1. stannite-type Cu2FeSnSe4: PBE total magnetic moment per atom 0.00 μ_B/atom
2. Ba1 La2 O6 Th1 [P-3m1, no. 164]: r2SCAN volume per atom 16.9 Å³ per atom
3. Cu1 Ga1 O3 [C2/m, no. 12]: r2SCAN+rVV10 volume per atom 10.2 Å³ per atom
4. wurtzite MgS [P63mc, no. 186]: HSE06 theoretical lowest direct bandgap 4.53 eV, density 2.06 g/cm³, decomposition energy (negative if stable) 13 meV atom⁻¹; vs observed: MgS (Fm-3m): density = 2.68 g/cm³ (pycnometry)
5. As2 Ca1 Fe4 [Cmmm, no. 65]: r2SCAN formation enthalpy -0.32 eV atom⁻¹
6. Pt2 Si1 Ti1 [Cmcm, no. 63], non-spin-polarized: r2SCAN density 12.89 g/cm³, cohesive energy of the solid 6.12 eV atom⁻¹, density of states at the Fermi level 0.51 per eV per atom
7. Br4 Li2 V1 [Cmmm, no. 65]: PBEsol+DMFT at 600 K, paramagnetic largest equal-time local moment ⟨m_z²⟩^(1/2) from dynamical mean-field theory (DMFT) 3.08 μ_B, maximum persistent local magnetic moment along one axis in the paramagnetic state (DMFT) 3.0 μ_B, paramagnetic DFT+DMFT gap 2.7 eV
8. Cr1 F1 O4 Se1 [P4/n, no. 85]: HSE06 redshift of the HSE06 gap E_g upon FM alignment of the moments 0.81 eV, HSE06 band gap E_g for ferromagnetic ordering 3.76 eV
9. perovskite CsCaH3 [Pm-3m, no. 221]: r2SCAN density 3.00 g/cm³, cohesive energy of the solid 2.46 eV atom⁻¹
10. Bi1 Li1 S1 Sr1 [P4/nmm, no. 129], non-spin-polarized: r2SCAN density 5.53 g/cm³, cohesive energy of the solid 3.45 eV atom⁻¹, density of states at the Fermi level 0.10 per eV per atom
11. B2 K2 O13 S3 [C2, no. 5]: r2SCAN total magnetic moment per atom 0.00 μ_B/atom
12. Li3Mn2Cu2P3 [I4mm]: r2SCAN site magnetic moment (max.) 3.70 μ_B, J_s 0.00 T, ferromagnetic stabilization energy relative to the lowest competing magnetic order -470 meV per magnetic atom